{"formula": "wet-etch step in which aqueous OH⁻ breaks the Si-O bond of the SiO2 cluster model Si(OH)3-OSiH3", "case": "no further explicit waters, etchant at 1 mol/L, associative path", "xc": "r²SCAN-D4/SMD//B3LYP-D4", "remark": "this method missed its lab check; with so few waters the separated reactants lie too high, so the etchant seems too reactive", "Gibbs free energy of association of the separated reactants into the reactant complex at 25 °C [kJ/mol]": -59.7, "Gibbs free energy of the first transition state (Si-O bond formation) relative to the separated reactants at 25 °C [kJ/mol]": -4.0, "free energy ΔG of the reaction intermediate referenced to infinitely separated reactants (adduct, 25 °C) [kJ/mol]": -49.6, "Gibbs energy of the Si–O cleavage transition state (TS2) at 25 °C measured from the reactants at infinite separation [kJ/mol]": -29.5, "free energy of the product complex with respect to the isolated reactants at 25 °C [kJ/mol]": -62.4}
{"formula": "F⁻ attack on a GeCl2(OH)-OGeH3 cluster representing GeO2 with Ge–O bond rupture in aqueous medium", "case": "3 further explicit waters, etchant at 1 mol/L, associative path", "xc": "LC-ωPBE-D3(BJ)/SMD//B3LYP-D4", "remark": "this method missed its lab check", "Gibbs free energy of association of the separated reactants into the reactant complex at 25 °C [kJ/mol]": 21.9, "Gibbs free energy of the first transition state (Ge-F bond formation) relative to the separated reactants at 25 °C [kJ/mol]": 32.6, "free-energy difference at 25 °C (first intermediate, an adduct, minus separated reactants) [kJ/mol]": 4.7, "Gibbs energy at 25 °C of the second transition state, where the germanium–oxygen bond forms, referenced to infinitely separated reactants [kJ/mol]": 24.5, "ΔG(IM2) relative to isolated reactants (adduct, T = 25 °C) [kJ/mol]": 18.3, "G(TS3, 3 H transfers) − ΣG(isolated reactants) at 25 °C [kJ/mol]": 43.9}
{"formula": "B–O bond scission by H2SO4(aq) in the B(OH)2-OSi(OH)3 cluster model of borosilicate glass", "case": "3 further explicit waters, etchant at 1 mol/L, its parts already together, associative path", "xc": "ωB97M-V/C-PCM//B3LYP-D4", "remark": "this method missed its lab check", "Gibbs free energy of association of the separated reactants into the reactant complex at 25 °C [kJ/mol]": 11.4, "relative Gibbs free energy of TS1 (B-O bond forming and 2 H transfers, 25 °C, separated reactants set to zero) [kJ/mol]": 59.6, "free-energy difference at 25 °C (first intermediate, an adduct, minus separated reactants) [kJ/mol]": 28.1, "relative Gibbs energy of TS2 (2 H transfers, 25 °C, separated reactants = 0) [kJ/mol]": 48.1, "ΔG(IM2) relative to isolated reactants (adduct, T = 25 °C) [kJ/mol]": 45.4, "TS3 free energy vs. free reactants (B-O bond rupture, 25 °C) [kJ/mol]": 46.4}
{"formula": "Si–N bond cleavage by aqueous OH⁻ in the silicon nitride cluster model Si(OH)3-N(SiH3)2", "case": "3 further explicit waters, etchant at 1 mol/L, associative path", "xc": "ωB97M-V/SMD//B3LYP-D4", "remark": "this method missed its lab check", "Gibbs free energy of association of the separated reactants into the reactant complex at 25 °C [kJ/mol]": -18.4, "ΔG‡(TS1) vs. separated reactants (Si–O formation + H transfer, 25 °C) [kJ/mol]": 43.8, "free energy ΔG of the reaction intermediate referenced to infinitely separated reactants (adduct, 25 °C) [kJ/mol]": 13.6, "free-energy change from the separated reactants to the second transition state (Si–N bond scission accompanied by hydrogen transfer) at 25 °C [kJ/mol]": 50.2, "free energy of the product complex with respect to the isolated reactants at 25 °C [kJ/mol]": -35.6}
{"formula": "aqueous-phase scission of the germanium–oxygen bond in Ge(OH)3-OGeH3 (a molecular model for GeO2) by H3PO4", "case": "3 further explicit waters, etchant at 1 mol/L, associative path", "xc": "LC-ωPBE-D3(BJ)/SMD//B3LYP-D4", "remark": "this method missed its lab check", "Gibbs free energy of association of the separated reactants into the reactant complex at 25 °C [kJ/mol]": 18.2, "Gibbs free energy of the first transition state (Ge-O bond formation) relative to the separated reactants at 25 °C [kJ/mol]": 31.6, "free-energy difference at 25 °C (first intermediate, an adduct, minus separated reactants) [kJ/mol]": 23.2, "Gibbs free energy of the second transition state (H transfer) relative to the separated reactants at 25 °C [kJ/mol]": 25.5, "ΔG(IM2) relative to isolated reactants (adduct, T = 25 °C) [kJ/mol]": 29.2, "TS3 free energy vs. free reactants (Ge-O bond rupture, 25 °C) [kJ/mol]": 39.8}
{"formula": "Si nitride Si-N scission by H3PO4 (Si(NH2)3-NHSiH3 cluster, aqueous phase)", "case": "3 further explicit waters, etchant at 1 mol/L, associative path", "xc": "PBE0-D3(BJ)/SMD//B3LYP-D4", "remark": "this method missed its lab check", "Gibbs free energy of association of the separated reactants into the reactant complex at 25 °C [kJ/mol]": -22.7, "Gibbs free energy of the first transition state (Si-O bond formation) relative to the separated reactants at 25 °C [kJ/mol]": 4.6, "free-energy difference at 25 °C (first intermediate, an adduct, minus separated reactants) [kJ/mol]": -41.2, "relative Gibbs energy of TS2 (2 H transfers, 25 °C, separated reactants = 0) [kJ/mol]": -31.1, "ΔG(IM2) relative to isolated reactants (adduct, T = 25 °C) [kJ/mol]": -74.9, "G(TS3, 2 H transfers) − ΣG(isolated reactants) at 25 °C [kJ/mol]": -29.2}
{"formula": "aqueous-phase scission of the silicon–germanium bond in SiH2F-GeH3 (a molecular model for SiGe) by HF", "case": "3 further explicit waters, etchant at 1 mol/L, associative path", "xc": "ωB97M-V/C-PCM//B3LYP-D4", "remark": "this method missed its lab check", "Gibbs free energy of association of the separated reactants into the reactant complex at 25 °C [kJ/mol]": 32.2, "ΔG‡(TS1) vs. separated reactants (Si–F formation + H transfer, 25 °C) [kJ/mol]": 41.7, "free-energy difference at 25 °C (first intermediate, an adduct, minus separated reactants) [kJ/mol]": 41.7, "Gibbs energy of the Si–Ge cleavage transition state (TS2) at 25 °C measured from the reactants at infinite separation [kJ/mol]": 83.1, "ΔG of the second intermediate vs. separated reactants (bond broken, new group bound to the center, 25 °C) [kJ/mol]": 58.4, "G(TS3, 2 H transfers) − ΣG(isolated reactants) at 25 °C [kJ/mol]": 66.3}
{"formula": "the aqueous cleavage of the Si-O bond of Si(OH)3-OAs(OH)2 (a cluster model of arsenic-doped oxide) by acid hydrolysis with H3O⁺", "case": "3 further explicit waters, etchant at 1 mol/L, associative path", "xc": "r²SCAN-D4/SMD//B3LYP-D4", "remark": "this method missed its lab check; probably too high, as the hydronium must stay beside the bond", "Gibbs free energy of association of the separated reactants into the reactant complex at 25 °C [kJ/mol]": 18.8, "ΔG‡(TS1) vs. separated reactants (Si–O formation + H transfer, 25 °C) [kJ/mol]": 72.4, "free energy ΔG of the reaction intermediate referenced to infinitely separated reactants (adduct, 25 °C) [kJ/mol]": 72.2, "free-energy change from the separated reactants to the second transition state (Si–O bond scission accompanied by hydrogen transfer) at 25 °C [kJ/mol]": 69.8, "free energy of the product complex with respect to the isolated reactants at 25 °C [kJ/mol]": 20.5}
{"formula": "aqueous cleavage of the Si-O bond of SiH(SiH3)2-OH (a cluster model of silicon) by HF2⁻", "case": "3 further explicit waters, etchant at 1 mol/L, associative path", "xc": "LC-ωPBE-D3(BJ)/SMD//B3LYP-D4", "remark": "this method missed its lab check", "Gibbs free energy of association of the separated reactants into the reactant complex at 25 °C [kJ/mol]": 24.0, "relative Gibbs free energy of TS1 (Si-F bond forming and 2 H transfers, 25 °C, separated reactants set to zero) [kJ/mol]": 59.2, "free energy ΔG of the reaction intermediate referenced to infinitely separated reactants (adduct, 25 °C) [kJ/mol]": 39.4, "Gibbs free energy ΔG at 25 °C of the second transition state, involving cleavage of the Si–O bond and 2 hydrogen transfers, referenced to infinitely separated reactants [kJ/mol]": 48.1, "free energy of the product complex with respect to the isolated reactants at 25 °C [kJ/mol]": 7.5}
{"formula": "cleavage of the Si–C bond in Si(CH2SiH3)2(OH)-CH2SiH3 (model cluster for SiC or SiCO) by aqueous HF2⁻", "case": "3 further explicit waters, etchant at 1 mol/L, associative path", "xc": "ωB97M-V/SMD//B3LYP-D4", "remark": "this method missed its lab check", "Gibbs free energy of association of the separated reactants into the reactant complex at 25 °C [kJ/mol]": 18.2, "Gibbs free energy of the first transition state (Si-F bond formation) relative to the separated reactants at 25 °C [kJ/mol]": 75.4, "free energy ΔG of the reaction intermediate referenced to infinitely separated reactants (adduct, 25 °C) [kJ/mol]": 57.8, "ΔG(isolated reactants → transition state 2) for Si–C cleavage accompanied by H transfer at 25 °C [kJ/mol]": 154.8, "free energy of the product complex with respect to the isolated reactants at 25 °C [kJ/mol]": -78.0}
{"formula": "aqueous cleavage of the Si-N bond of SiF2-NH in the ring SiF2NH(SiH2NH)2 (a cluster model of silicon nitride) by F⁻", "case": "3 further explicit waters, etchant at 1 mol/L, associative path", "xc": "ωB97M-V/SMD//B3LYP-D4", "remark": "this method missed its lab check", "Gibbs free energy of association of the separated reactants into the reactant complex at 25 °C [kJ/mol]": 27.7, "ΔG‡(TS1) vs. separated reactants (Si–O formation + H transfer, 25 °C) [kJ/mol]": 71.8, "free-energy difference at 25 °C (first intermediate, an adduct, minus separated reactants) [kJ/mol]": 32.1, "relative Gibbs energy of TS2 (2 H transfers, 25 °C, separated reactants = 0) [kJ/mol]": 57.6, "ΔG(IM2) relative to isolated reactants (adduct, T = 25 °C) [kJ/mol]": 7.5, "free energy of the Si–F bond-forming transition state TS3 relative to the isolated reactants at 25 °C [kJ/mol]": 47.6}
{"formula": "aqueous cleavage of the Sn-O bond of Sn(CH3)(OH)2-OSn(OH)2CH3 (a cluster model of a tin-oxo resist) by Cl⁻", "case": "3 further explicit waters, etchant at 1 mol/L, a path on which the metal first binds the new group", "xc": "ωB97M-V/C-PCM//B3LYP-D4", "remark": "this method missed its lab check; includes the metal's uptake of water; the metal may hold too few waters; forms with a further bridge, which can be much lower, were left out", "Gibbs free energy of association of the separated reactants into the reactant complex at 25 °C [kJ/mol]": 8.0, "free energy at 25 °C of the intermediate with the bond unbroken and a new non-aqua ligand on the metal centre, relative to the isolated reactants [kJ/mol]": -36.2, "Gibbs energy of the Sn–O cleavage transition state (TS2) at 25 °C measured from the reactants at infinite separation [kJ/mol]": -0.5, "free energy of the product complex with respect to the isolated reactants at 25 °C [kJ/mol]": -9.5}
{"formula": "Si-Br hydrolysis of SiH(SiH3)2-Br by H2O (halogen-etched Si cluster model, aqueous)", "case": "3 further explicit waters, in pure water, associative path", "xc": "PBE0-D3(BJ)/SMD//B3LYP-D4", "remark": "this method missed its lab check", "Gibbs free energy of association of the separated reactants into the reactant complex at 25 °C [kJ/mol]": 20.6, "free energy ΔG of the reaction intermediate referenced to infinitely separated reactants (adduct, 25 °C) [kJ/mol]": 11.7, "free-energy change from the separated reactants to the second transition state (Si–Br bond scission accompanied by hydrogen transfer) at 25 °C [kJ/mol]": 9.4, "free energy of the product complex with respect to the isolated reactants at 25 °C [kJ/mol]": -9.9}
{"formula": "aqueous cleavage of the Ge-O bond of GeH2(GeH3)-OH (a cluster model of germanium) by HF2⁻", "case": "3 further explicit waters, etchant at 1 mol/L, associative path", "xc": "r²SCAN-D4/SMD//B3LYP-D4", "remark": "this method missed its lab check", "Gibbs free energy of association of the separated reactants into the reactant complex at 25 °C [kJ/mol]": 13.7, "free energy ΔG of the reaction intermediate referenced to infinitely separated reactants (adduct, 25 °C) [kJ/mol]": 25.6, "free energy of the product complex with respect to the isolated reactants at 25 °C [kJ/mol]": 7.6}
{"formula": "the aqueous cleavage of the Si-N bond of Si(NH2)(OH)2-NH2 (a cluster model of silicon nitride) by HF2⁻", "case": "3 further explicit waters, etchant at 1 mol/L, associative path", "xc": "PBE0-D3(BJ)/SMD//B3LYP-D4", "remark": "this method missed its lab check", "Gibbs free energy of association of the separated reactants into the reactant complex at 25 °C [kJ/mol]": -3.3, "Gibbs free energy of the first transition state (Si-F bond formation) relative to the separated reactants at 25 °C [kJ/mol]": 40.3, "free-energy difference at 25 °C (first intermediate, an adduct, minus separated reactants) [kJ/mol]": -26.2, "ΔG(IM2) relative to isolated reactants (adduct, T = 25 °C) [kJ/mol]": -31.9, "Gibbs energy of the Si–N cleavage transition state (TS2) at 25 °C measured from the reactants at infinite separation [kJ/mol]": -14.2, "free energy of the product complex with respect to the isolated reactants at 25 °C [kJ/mol]": -54.3}
{"formula": "Si–N bond cleavage in Si(OH)3-NHSiH3 (silicon nitride cluster model) via acid hydrolysis with aqueous H3O⁺", "case": "3 further explicit waters, etchant at 1 mol/L, associative path", "xc": "r²SCAN-D4/SMD//B3LYP-D4", "remark": "this method missed its lab check", "Gibbs free energy of association of the separated reactants into the reactant complex at 25 °C [kJ/mol]": 21.3, "Gibbs free energy of the first transition state (Si-O bond formation) relative to the separated reactants at 25 °C [kJ/mol]": 37.5, "free-energy difference at 25 °C (first intermediate, an adduct, minus separated reactants) [kJ/mol]": 21.2, "ΔG(IM2) relative to isolated reactants (adduct, T = 25 °C) [kJ/mol]": 30.2, "TS3 free energy vs. free reactants (Si-N bond rupture, 25 °C) [kJ/mol]": 36.9, "free energy of the product complex with respect to the isolated reactants at 25 °C [kJ/mol]": -31.4}